Computed values

A15 Mo3Si by HSE06 hybrid DFT → E_f -0.3 eV/atom; vs measured: formation enthalpy -116.4 kJ/mol (cubic)
orthorhombic RbMg3ZnPAs2 (No. 25) by DFT (PBEsol) (remark: without LO-TO splitting) → ω_max(Γ) 324 cm-1
Pb2In2O5 (P4/mmm) by AM05 (remark: without LO-TO splitting) → ω_max(Γ) 678 cm-1
tetragonal V2Co3 (No. 139), at a pressure of 8 GPa by DFT (PBEsol) → net spin moment 0.4 μ_B/atom
SiGe (Fmmm), -1.5% biaxial strain in the (001) plane by PET-OMAD-S (machine-learned potential) → volume 22 Å³ per atom
rhombohedral Mg5ZnTe3Se3 (No. 146) by HSE06 hybrid DFT → calculated bandgap 2.6 eV
tetragonal Pt6SiGe (No. 121) by r2SCAN meta-GGA → calculated bandgap 0.0 eV
trigonal Ba2PbS3 (No. 164) by DFT (PBEsol) (remark: doubtful) → harmonic average of the effective mass of holes over crystal directions 0.813 m_e